First-principles data

Compound & Case & Functional & Remark & Shift of the onset of the O K-edge absorption (relative to the same atom without the defect) [eV] & Shift of the centroid of the O K-edge absorption (relative to the same atom without the defect) [eV] \\
\hline
a-InGaZnO4 at a low density of 5.24 g/cm³ & O atom (of a hydroxyl; neighbours In at 2.14 Å (which has 5 O), In at 2.16 Å (5 O), Zn at 2.26 Å (5 O); H at 0.984 Å; 0.98 Å from the defect) at interstitial H (charge +1; as a hydroxyl; nearest metals In at 2.6 Å, Zn at 2.6 Å, Ga at 2.7 Å, In at 2.8 Å and Zn at 2.8 Å) & r2SCAN with a full core hole & such values missed their lab check; a learned potential made the glass & 2.48 & 0.83 \\